{"formula": "MgPoO3", "sg": "Pnma", "xc": "HSE06", "calculated band gap [eV]": 4.2}